DFT results

At the r2SCAN level, K₆(SeO₅)(SeO₄) [P4₁2₁2, No. 92] shows a density-of-states mass of conduction electrons of 0.60 m_e, a 300 K effective density of conduction-band states N_C of 1.2e+19 per cm³, a splitting between the lowest and second-lowest conduction bands of 0.24 eV, a m_h* (DOS) of 17 m_e, a valence-band effective DOS at 300 K of 1.7e+21 per cm³ and an E(VB) − E(VB−1) of 0.00 eV.
According to r²SCAN+rVV10, Zn₃PI₃ [Pm, No. 6] has a density-of-states mass of conduction electrons of 0.20 m_e, a 300 K effective density of conduction-band states N_C of 2.3e+18 per cm³, a splitting between the lowest and second-lowest conduction bands of 0.41 eV, an effective mass of a hole (m*_h) of 1.0 m_e, a m_h* (DOS) of 1.5 m_e and a valence-band effective DOS at 300 K of 4.8e+19 per cm³.
At the r²SCAN+rVV10 level, Rb₂HoPuTe₄ [P2/m, No. 10] shows a density-of-states mass of conduction electrons of 10 m_e, a 300 K effective density of conduction-band states N_C of 8.4e+20 per cm³, a splitting between the lowest CB and the next like-spin CB of 0.00 eV, an effective mass of a hole (m*_h) of 1.2 m_e, a m_h* (DOS) of 1.3 m_e and a valence-band effective DOS at 300 K of 3.5e+19 per cm³.
At the r2SCAN level, KLu(CO₃)₂ [C2/c, No. 15] shows a density-of-states mass of conduction electrons of 1.4 m_e, a 300 K effective density of conduction-band states N_C of 4.2e+19 per cm³, a splitting between the lowest and second-lowest conduction bands of 0.24 eV, an effective mass of a hole (m*_h) of 3.4 m_e, a m_h* (DOS) of 7.1 m_e and a valence-band effective DOS at 300 K of 4.7e+20 per cm³.
According to r²SCAN+rVV10, Sr₆TeSe₃S₂ [C2/m, No. 12] has a density-of-states mass of conduction electrons of 0.85 m_e, a 300 K effective density of conduction-band states N_C of 2e+19 per cm³, a splitting between the lowest and second-lowest conduction bands of 0.61 eV, an effective mass of a hole (m*_h) of 0.62 m_e, a m_h* (DOS) of 0.79 m_e and a valence-band effective DOS at 300 K of 1.8e+19 per cm³.
According to r²SCAN+U, Ba₂FeWO₆ [R3̄m, No. 166] has a density-of-states mass of conduction electrons of 6.6 m_e, a 300 K effective density of conduction-band states N_C of 4.2e+20 per cm³, a splitting between the lowest CB and the next like-spin CB of 0.00 eV, an effective mass of a hole (m*_h) of 12 m_e, a m_h* (DOS) of 12 m_e and a valence-band effective DOS at 300 K of 9.8e+20 per cm³.
At the r2SCAN level, NbNiGa [F4̄3m, No. 216] shows a density-of-states mass of conduction electrons of 1.3 m_e, a 300 K effective density of conduction-band states N_C of 3.9e+19 per cm³, a splitting between the lowest and second-lowest conduction bands of 0.70 eV, an effective mass of a hole (m*_h) of 0.23 m_e, a m_h* (DOS) of 0.92 m_e and a valence-band effective DOS at 300 K of 2.2e+19 per cm³.
According to r²SCAN+rVV10, Bi2MnTe4 [C2/m] has a density-of-states mass of conduction electrons of 1.7 m_e, a 300 K effective density of conduction-band states N_C of 5.6e+19 per cm³, a splitting between the lowest CB and the next like-spin CB of 0.00 eV, an effective mass of a hole (m*_h) of 0.97 m_e, a m_h* (DOS) of 2.5 m_e and a valence-band effective DOS at 300 K of 9.9e+19 per cm³.
According to r2SCAN, ordered K₀.₅Na₁.₅PaS₃ [C2/m, No. 12] has a density-of-states mass of conduction electrons of 5.8 m_e, a 300 K effective density of conduction-band states N_C of 3.5e+20 per cm³, a splitting between the lowest CB and the next like-spin CB of 0.06 eV, a m_h* (DOS) of 21 m_e, a valence-band effective DOS at 300 K of 2.4e+21 per cm³ and an energy offset ΔE to the next same-spin valence band of 0.07 eV.
At the r²SCAN+rVV10 level, Cs₃AuI₂ [Immm, No. 71] shows a density-of-states mass of conduction electrons of 1.3 m_e, a 300 K effective density of conduction-band states N_C of 3.8e+19 per cm³, a splitting between the lowest and second-lowest conduction bands of 0.32 eV, an effective mass of a hole (m*_h) of 2.7 m_e, a m_h* (DOS) of 4.9 m_e and a valence-band effective DOS at 300 K of 2.7e+20 per cm³.
At the r²SCAN+U level, CaCrF₄ [I4/mcm, No. 140] shows a density-of-states mass of conduction electrons of 4.6 m_e, a 300 K effective density of conduction-band states N_C of 2.4e+20 per cm³, a splitting between the lowest CB and the next like-spin CB of 0.10 eV, a separation between E_c↑ and E_c↓ of 0.22 eV, an effective mass of a hole (m*_h) of 27 m_e and a m_h* (DOS) of 17 m_e.
According to r²SCAN+rVV10, BaTh₂S₅ [P2₁/c, No. 14] has a density-of-states mass of conduction electrons of 0.85 m_e, a 300 K effective density of conduction-band states N_C of 2e+19 per cm³, a splitting between the lowest and second-lowest conduction bands of 0.25 eV, an effective mass of a hole (m*_h) of 0.96 m_e, a m_h* (DOS) of 0.90 m_e and a valence-band effective DOS at 300 K of 2.2e+19 per cm³.
According to r2SCAN, Bi₆Ti₃WO₁₈ [P1, No. 1] has a density-of-states mass of conduction electrons of 2.3 m_e, a 300 K effective density of conduction-band states N_C of 8.9e+19 per cm³, a splitting between the lowest and second-lowest conduction bands of 0.25 eV, an effective mass of a hole (m*_h) of 6.6 m_e, a m_h* (DOS) of 8.7 m_e and a valence-band effective DOS at 300 K of 6.5e+20 per cm³.
According to r²SCAN+rVV10, hexagonal gallium(II) telluride [P6₃/mmc, No. 194] has a density-of-states mass of conduction electrons of 0.59 m_e, a 300 K effective density of conduction-band states N_C of 1.1e+19 per cm³, a splitting between the lowest and second-lowest conduction bands of 0.61 eV, an effective mass of a hole (m*_h) of 0.29 m_e, a m_h* (DOS) of 0.46 m_e and a valence-band effective DOS at 300 K of 7.7e+18 per cm³. As measured, GaTe (monoclinic, C2/m) has a hole mass of 1.34 m_e.
At the r²SCAN+rVV10 level, KBiCuBr₆ [C2, No. 5] shows a density-of-states mass of conduction electrons of 6.0 m_e, a 300 K effective density of conduction-band states N_C of 3.7e+20 per cm³, a splitting between the lowest CB and the next like-spin CB of 2.59 eV, an effective mass of a hole (m*_h) of 7.5 m_e, a m_h* (DOS) of 9.4 m_e and a valence-band effective DOS at 300 K of 7.2e+20 per cm³.
According to r²SCAN+rVV10, Na₃Ca₂UTe₆ [C2/m, No. 12] has a density-of-states mass of conduction electrons of 7.7 m_e, a 300 K effective density of conduction-band states N_C of 5.4e+20 per cm³, a splitting between the lowest CB and the next like-spin CB of 0.01 eV, an effective mass of a hole (m*_h) of 2.8 m_e, a m_h* (DOS) of 5.9 m_e and a valence-band effective DOS at 300 K of 3.6e+20 per cm³.
According to r²SCAN+rVV10, C10H7F2N3O [P-1] has a density-of-states mass of conduction electrons of 18 m_e, a 300 K effective density of conduction-band states N_C of 1.9e+21 per cm³, a splitting between the lowest and second-lowest conduction bands of 0.11 eV, an effective mass of a hole (m*_h) of 3.0 m_e, a m_h* (DOS) of 4.4 m_e and a valence-band effective DOS at 300 K of 2.3e+20 per cm³.
At the r²SCAN+rVV10 level, yttrium sesquitelluride [C2/m, No. 12] shows a density-of-states mass of conduction electrons of 0.64 m_e, a 300 K effective density of conduction-band states N_C of 1.3e+19 per cm³, a splitting between the lowest and second-lowest conduction bands of 0.59 eV, an effective mass of a hole (m*_h) of 0.49 m_e, a m_h* (DOS) of 0.72 m_e and a valence-band effective DOS at 300 K of 1.5e+19 per cm³.
According to r²SCAN+rVV10, Ca₂TeI₂ [P3̄m1, No. 164] has a density-of-states mass of conduction electrons of 1.4 m_e, a 300 K effective density of conduction-band states N_C of 4.2e+19 per cm³, a splitting between the lowest and second-lowest conduction bands of 1.33 eV, an effective mass of a hole (m*_h) of 1.0 m_e, a m_h* (DOS) of 2.2 m_e and a valence-band effective DOS at 300 K of 8.2e+19 per cm³.
At the r²SCAN+U+rVV10 level, Cr₃SeBr₇ [P3m1, No. 156] shows a density-of-states mass of conduction electrons of 3.2 m_e, a 300 K effective density of conduction-band states N_C of 1.4e+20 per cm³, a splitting between the lowest CB and the next like-spin CB of 0.00 eV, a separation between E_c↑ and E_c↓ of 1.27 eV, an effective mass of a hole (m*_h) of 4.1 m_e and a m_h* (DOS) of 5.5 m_e.
According to r²SCAN+rVV10, KSrAs [Pnma, No. 62] has a density-of-states mass of conduction electrons of 0.23 m_e, a 300 K effective density of conduction-band states N_C of 2.8e+18 per cm³, a splitting between the lowest and second-lowest conduction bands of 0.75 eV, an effective mass of a hole (m*_h) of 3.7 m_e, a m_h* (DOS) of 4.7 m_e and a valence-band effective DOS at 300 K of 2.6e+20 per cm³.
According to r2SCAN, Li₂SrNpSe₄ [P2/m, No. 10] has a density-of-states mass of conduction electrons of 6.3 m_e, a 300 K effective density of conduction-band states N_C of 4e+20 per cm³, a splitting between the lowest CB and the next like-spin CB of 0.00 eV, an effective mass of a hole (m*_h) of 1.5 m_e, a m_h* (DOS) of 2.5 m_e and a valence-band effective DOS at 300 K of 9.8e+19 per cm³.
According to r²SCAN+rVV10, Mo(PO₄)₂ [P3̄m1, No. 164] has a density-of-states mass of conduction electrons of 0.97 m_e, a 300 K effective density of conduction-band states N_C of 2.4e+19 per cm³, a splitting between the lowest and second-lowest conduction bands of 0.30 eV, an effective mass of a hole (m*_h) of 8.8 m_e, a m_h* (DOS) of 23 m_e and a valence-band effective DOS at 300 K of 2.7e+21 per cm³.
According to r²SCAN+rVV10, Cs4RbKBi2 [P-6m2] has a density-of-states mass of conduction electrons of 0.16 m_e, a 300 K effective density of conduction-band states N_C of 1.6e+18 per cm³, a splitting between the lowest and second-lowest conduction bands of 1.71 eV, an effective mass of a hole (m*_h) of 2.1 m_e, a m_h* (DOS) of 3.7 m_e and a valence-band effective DOS at 300 K of 1.8e+20 per cm³.